First-principles data

Compound, Case, Method, Remark, Result
amorphous 5:1:3 indium-gallium-zinc oxide, "O atom (bonded to 2 In and 1 Ga; to 3 In and 1 Ga without the defect; 2.78 Å from the defect) at an O vacancy with one H 2.5 Å away (charge -1; as H on metal; the missing O was bonded to 3 In and 1 Zn; the metals nearest to the vacant site are In at 1.6 Å, In at 1.8 Å, Zn at 2.7 Å, In at 2.7 Å and In at 3.3 Å)", DFT-r2SCAN, "not checked against measurements; a learned potential made the glass; metals trap two of the electrons, and in HSE06 such forms are almost never as stable as charge +1; without the cell's charged background, about 0.2 eV higher per unit of positive charge; with the core hole its sign may differ", "O 1s binding energy shift without final-state effects, relative to the O average in the defect-free film -0.56 eV; O 1s binding energy shift in the initial-state approximation, relative to the same atom without the defect -0.33 eV"
the gas-phase protolysis InHCl2 + H2 → InH2Cl + HCl, -, ωB97M-V//ωB97X-D3(BJ), -, heat of reaction ΔH at 298 K 93.4 kJ mol⁻¹; reaction Gibbs energy Δ_rG at 100 °C and 1 bar 85.7 kJ mol⁻¹; reaction Gibbs energy Δ_rG at 200 °C and 1 bar 83.8 kJ mol⁻¹; reaction Gibbs energy Δ_rG at 300 °C and 1 bar 82.0 kJ mol⁻¹; reaction Gibbs energy Δ_rG at 400 °C and 1 bar 80.3 kJ mol⁻¹
dissociation of adsorbed N2O into adsorbed NO and N on the Ru(0001) surface precovered with 1.9 MeCp ligands per nm², 1.59 nm² cell, optB88-vdW//rev-vdW-DF2, the same calculation in rev-vdW-DF2 missed its lab check on clean surfaces' barriers; the clean surface's value is doubtful; the clean surface's cell may differ in width, "change in apparent activation energy relative to the clean surface, both measured from the gas phase -0.11 eV"
dissociation of Fe(CO)3(PF3)⁺ into Fe(CO)2(PF3) and CO⁺ in the gas phase, -, ωB97M-V//ωB97X-D3(BJ), not checked against measurements; the double hybrid and the other functionals disagree; a ground state's spin is unsure, dissociation energy (T = 0 K) 8.46 eV